Simulation summary

Q: What does HISS give for GaRh3 (space group I4/mmm)?
A: The density of states within about 0.2 eV of the Fermi level is 0.284 states/eV per atom and the mean Fermi velocity is 4.437 10⁵ m/s.

Task: estimate the DFT (PBEsol) result for InBSb2 (space group P-4m2) (-0.8% uniaxial strain along [001]).
Answer: density of states within about 0.2 eV of the Fermi level 0.127 states/eV per atom, energy relative to the unstrained cell 0.373 meV/atom and uniaxial stress, positive in tension -0.595 GPa

Q: What does DFT (PBEsol) give for Sc3GaO (space group Pmmm)?
A: The density of states within about 0.2 eV of the Fermi level is 0.546 states/eV per atom, the shear modulus (Hill average) is 42.36 GPa, the Young's modulus (Hill average) is 111.3 GPa, the Drude plasma energy (mean over directions) is 3.345 eV, the resistivity times mean free path, ρλ (mean over directions) is 16.82 10⁻¹⁶ Ω m² and the Poisson's ratio (Hill average) is 0.313.

Q: What does PBEsol+SOC give for NiCoTe2O2 (space group P4mm)?
A: The density of states within about 0.2 eV of the Fermi level is 0.661 states/eV per atom, the largest spin moment on one atom is 0.458 μB and the largest orbital moment on one atom, in size is 0.069 μB.